## interstitial Co in amorphous Sc2O3, charge state +2, E_F at midgap, averaged over the lowest-energy site of each cell
r²SCAN results
remark: not checked against measurements; a learned potential made the glass
solution energy relative to bulk Co: 0.81 eV
solution energy relative to a free Co atom: -3.81 eV

## elementary reaction Ta(CH3O)(NH2)* + H* → Ta(NH2)* + CH3OH* on ε-TaN(10-11) with N termination
rev-vdW-DF2 results
remark: this method puts whole depositions too far uphill
reaction energy relative to isolated adsorbed species, without coadsorbate interactions: 1.98 eV

## adsorbate-free Ta (110) facet, intact adsorbed EtOH, adsorption density 0.81 nm⁻²
r²SCAN on r²SCAN+rVV10 geometries results
remark: at best metastable, as a reacted form is lower
adsorbate-modified work function: 4.01 eV

## ligand exchange reaction [TiO(H2O)5]²⁺ + C2H4O3 → [Ti(C2H3O3)(OH)(H2O)4]²⁺ + H2O in water, ligand, in any protonation state: glycolate
r²SCAN-D4/SMD//B3LYP-D4 with 12 explicit outer waters results
remark: not checked against measurements, and ωB97M-V/SMD's mean absolute error on binding constants is 2.5 log units
logarithm of the equilibrium constant (log_10 K) at 25 °C: 3.2

## isolated Au adatom on Cu(110) under 3% biaxial tensile strain
RPBE results
remark: not checked against measurements
hopping diffusion barrier E_hop along the lowest-barrier direction: 0.307 eV
hopping diffusion barrier E_hop along the next-easiest direction after the easiest: 0.836 eV
surface exchange barrier: 0.370 eV

## otherwise clean Si(001)-2×1 with one Ge atom in the nearest like top site not bonded to the site, reaction SiH2Cl* → SiH2* + Cl* (decomposition of an adsorbed fragment; the group's Cl moves to a surface Si atom that is three or more bonds from its site, and its Si atom bonds to a surface Si atom that is two bonds from its site) at the two atoms of one dimer (Si-SiH2Cl and Si-Cl), 2.36 nm² supercell
rev-vdW-DF2//r²SCAN+rVV10 results
remark: not checked against measurements; a state with two lone dangling bonds may have a lower, spin-polarized form; the reference surface relaxed to a lower form
reaction energy ΔE: -0.29 eV

## octafluorocyclobutane adsorbed on fluorinated bixbyite Y2O3(111), with 3.1 bridging F per nm², non-dissociative adsorption, θ = 0.52 nm⁻²
r²SCAN+rVV10 results
shortest bond length between an F atom of the adsorbate and an Y atom of the surface: 2.67 Å
maximum change in C–F bond length upon adsorption: 0.028 Å

## perovskite SrZrO3 with 1 Ge for Zr in 8 formula units, stress-free, space group P-1
GGA-PBEsol results
remark: not checked against measurements
lowest Γ-point optical phonon frequency (40-atom cell, no LO-TO splitting): 58 cm^-1
max. optical phonon freq. at Γ (40-atom cell, no NAC): 796 cm^-1

## amorphous Ga-Zn oxide (Ga:Zn = 1:5), O atom (bonded to 1 Ga and 3 Zn; 3.32 Å from the defect) at interstitial H (charge +1; as a hydroxyl; nearest metals Zn at 2.5 Å, Zn at 2.5 Å, Ga at 2.7 Å, Zn at 2.9 Å and Zn at 3.3 Å)
r²SCAN results
remark: not checked against measurements; a learned potential made the glass; without the cell's charged background, about 0.2 eV higher per unit of positive charge; with the core hole its sign may differ
O 1s binding energy shift without final-state effects, relative to the O average in the defect-free film: 0.43 eV
ΔE_B(O 1s, initial state) with respect to the same site in the defect-free cell: -0.01 eV

## SiH3N(CH3)2 adsorbed on Si-terminated TaSi2(10-12) precovered with 7.9 Br per nm², 1.53 nm² cell
rev-vdW-DF2 results
remark: this method missed its lab check on clean surfaces; the surface itself rearranges; an adsorbed state may be short-lived; it may split as it lands; the layer has a lower arrangement that the search missed; may include a further rebuilding of the surface
E_ads (negative if bound): -0.40 eV

## interstitial Rh atom in hydrogenated amorphous carbon (a-C:H) containing 36 at.% H, averaged over the lowest-energy site in each cell
PBEsol on r²SCAN geometries results
remark: not checked against measurements; the glass is a bond-switching model
acceptor ionization energy (0/-): 1.69 eV

## zirconium(IV) carbide (ZrC) (Fm-3m, no. 225), Ag diffusion by exchange with a vacancy, on the C sublattice, in a pair with one C vacancy
PBEsol on r²SCAN geometries results
remark: not checked against measurements; activation energies built on it missed their lab check
migration barrier in all three dimensions: 3.25 eV
peak energy of the highest impurity–vacancy exchange step, measured from the most strongly bound impurity–vacancy pair: 2.03 eV